Co3SnTa2 (10-10) surface (P63/mmc), 4.3 Å film
functional: DFT (PBEsol)
workfunction: 4.20 eV

IrO2 (P42/mnm), (101) surface, 7.7 Å film
functional: EV93
workfunction: 4.60 eV

Ru5YZr4 (110) surface (P4/mmm), 9.2 Å film
functional: DFT (PBEsol)
workfunction: 4.14 eV

ordered Zr0.5Ti0.5N (10-10) surface (P-3m1), 3.6 Å film
functional: DFT (PBEsol)
workfunction: 3.46 eV

SrPtAs (I41md), (110) surface, 13.6 Å film
functional: DFT (r2SCAN)
workfunction: 3.55 eV

CrNb5 (010) surface (Cmmm), 20.0 Å film
functional: DFT (r2SCAN)
remark: doubtful: the k-mesh, or the interpolation on it, may be too coarse
workfunction: 4.55 eV

Ti2NbPd (P4/mmm), (110) surface, 6.7 Å film
functional: DFT (r2SCAN)
workfunction: 4.14 eV

As2BaNbRh (100) surface (I-4m2), 10.2 Å film
functional: r2SCAN+SOC
workfunction: 3.85 eV